HSE06 ΔSCF on r2SCAN+rVV10 geometries gives a C atom (in a molecule with no bond to the surface; bonded to 3 H and C; C-C 1.52 Å) of intact adsorbed Zr(NEtMe)4 on (101)-oriented α-cristobalite SiO2 with a single-silanol surface concentration of 4.9 × 10¹⁴ cm⁻² (0.61 nm⁻² coverage) (remark: not checked against measurements; at best metastable, as a reacted form is lower) a C 1s BE shift relative to C bonded to 3 H and C in isolated gas-phase TEMAZ of 0.39 eV.
r2SCAN ΔSCF predicts that the Sc_Si-Be_Si associate in 4H-SiC (4H polytype, charge -1, on the Si site with 4 C at 1.88 to 1.89 Å, atom: C with 1 Be at 1.77 Å, 2 Si at 1.87 to 1.88 Å and 1 Sc at 2.21 Å, 1.8 Å from the defect) (remark: such values missed their lab check; HSE06 may give another structure; less sure, as charge may have moved towards the hole) has a carbon 1s core-electron binding energy minus its value at the same site in the defect-free lattice of -0.73 eV, a ΔEB(C 1s) relative to the perfect-crystal C site average of -0.76 eV and a final-state contribution to the C 1s core-level shift relative to the same site in the perfect crystal of -1.08 eV.
PBEsol ΔSCF on r2SCAN+rVV10 geometries predicts that a C atom (in C8H21HfN2O; bonded to 2 H, N and C; one of 4 alike) of the adsorbed product of the step O-Hf(NEt2)3* + H2O → O-Hf(NEt2)2(OH)* + HNEt2 (earlier: Hf(NEt2)4 binds at O-H and loses NEt2 as HNEt2) on hydroxyl-covered monoclinic HfO2(-111) with OH densities of 2.3 nm⁻² (terminal) and 2.3 nm⁻² (bridging) (0.76 nm⁻² coverage) (remark: not checked against measurements; the product may have lower forms) has a core-level C 1s binding-energy shift (relative to C bonded to 2 H, N and C in gaseous Hf(NEt2)4, a mean over 8 such atoms) of 0.04 eV.
HSE06 ΔSCF on r2SCAN+rVV10 geometries gives a C atom (bonded to 3 H and Al; one of 3 alike) of intact adsorbed AlMe3 on amorphous Si3N4 with 4.3 F and 4.3 NH per nm² (coverage 0.86 per nm²) (remark: not checked against measurements; one small patch, and a learned potential made the glass; the surface is metastable, as it has a lower form) a C 1s core-level shift with respect to C bound to 3 H and Al in gaseous TMA of -1.96 eV.
r2SCAN ΔSCF on r2SCAN+rVV10 geometries predicts that a C atom (in C6H18HfN3; bonded to 3 H and N; one of 6 alike) of the adsorbed product of the step O-H* + Hf(NMe2)4 → O-Hf(NMe2)3* + HNMe2 on hydroxylated monoclinic ZrO2(001), with 7.5 bridging OH per nm² (coverage 0.93 per nm²) (remark: not checked against measurements; the product may have lower forms) has a core-level C 1s binding-energy shift relative to C bonded to 3 H and N in gaseous Hf(NMe2)4, a mean over 8 such atoms of -0.59 eV, an initial-state effect on the C 1s CLBE shift, referenced to C bonded to 3 H and N in Hf(NMe2)4 vapor, mean over 8 such atoms of 0.35 eV and a final-state effect on the carbon 1s binding-energy shift relative to carbon bonded to 3 H and N in gas-phase Hf(NMe2)4, averaged over 8 such sites of -0.94 eV.
r2SCAN ΔSCF on r2SCAN+rVV10 geometries gives a C atom (bonded to 3 F, and to Mo of the surface) of intact adsorbed CF3 on clean (110) surface of molybdenum (0.89 nm⁻² coverage) (remark: not checked against measurements) a C 1s BE shift from C with 4 bonded H neighbors in CH4 vapor (WF of the adsorbate-free surface added) of 3.55 eV, an initial-state C 1s binding energy shift (vs. C bound to 4 H in gaseous CH4, work function of the adsorbate-free surface added) of 7.00 eV and a final-state (FS) term of the C 1s CLS (ref. C bound to 4 H in CH4 gas, adsorbate-free surface WF added) of -3.45 eV.
HSE06 ΔSCF gives a C atom (bonded to 1 P at 1.80 Å and 3 Si at 1.91 to 1.92 Å; bonded to the added P; 1.4 Å into the 4H-SiC from the interface at the Si face (0001) of 4H-SiC) at a Si dangling bond (backed by three C) with P in place of the Si (charge +1; spin moment 1 μB; 0.9 Å into the 4H-SiC from the interface at the Si face (0001) of 4H-SiC) in a stack of SiO2 on 4H-SiC(0001) and (000-1) (remark: atoms' shifts narrowly missed their lab check; one small model of the interface; the mean of any spin-split line) a shift in the carbon 1s core-electron binding energy from its mean inside the pristine 4H-SiC of 1.34 eV.
r2SCAN ΔSCF on r2SCAN+rVV10 geometries predicts that a C atom (in a molecule with no bond to the surface; bonded to 3 H and O) of intact adsorbed Hf(MeCp)2Me(OMe) on hydroxylated α-Al2O3(0001), with 15.3 bridging OH per nm² (coverage 0.73 per nm²) (remark: not checked against measurements) has a core-level C 1s binding-energy shift (relative to C bonded to 3 H and O in gaseous Hf(MeCp)2Me(OMe)) of -1.13 eV, an initial-state part of the C 1s shift (relative to C bonded to 3 H and O in gaseous Hf(MeCp)2Me(OMe)) of -0.24 eV and a final-state (screening) part of the C 1s shift (relative to C bonded to 3 H and O in gaseous Hf(MeCp)2Me(OMe)) of -0.89 eV.
r2SCAN ΔSCF on r2SCAN+rVV10 geometries predicts that a C atom (in CH3; bonded to 3 H, and to 3 W of the surface; one of 2 alike) of the adsorbed product of the step AlMe2* → AlMe* + Me* (earlier: AlMe3 monomer dissociates at its bond to Me) on clean (110) surface of tungsten (0.88 nm⁻² coverage) (remark: not checked against measurements; the product may have lower forms) has a vacuum-referenced C 1s BE shift (adsorbate-free substrate's work function added) from the vapor-phase AlMe3 value for C with bonds to 3 H and Al of -0.09 eV, an initial-state part of the C 1s shift (relative to C bonded to 3 H and Al in gaseous AlMe3, after adding the adsorbate-free surface's work function) of 3.15 eV and a final-state (screening) part of the C 1s shift (relative to C bonded to 3 H and Al in gaseous AlMe3, after adding the adsorbate-free surface's work function) of -3.24 eV.